La$_5$CS$_4$ in #87, (110)-oriented surface, 19.3 Å film by r2SCAN => work function φ 2.3 eV
SrGa$_2$S$_4$ (strontium thiogallate) in #97 by r2SCAN => incompressibility 40 GPa
V$_6$RhCo in #200, Ni substitutional on Co, 1 in 4 by r2SCAN+rVV10 => mean density of states in a window of roughly ±0.4 eV centred on E$_F$ 0.936 states/eV per atom
Fe$_4$RhPt in #216, neutral Rh-site vacancy, 24-atom cell by mBEEF => mean density of states in a window of roughly ±0.4 eV centred on E$_F$ 0.618 states/eV per atom, spin polarization near the Fermi level -43.04 %, M$_{tot}$ per cell 48.16 μ_B, largest single-site spin moment (m$_{max}$) 2.828 μ_B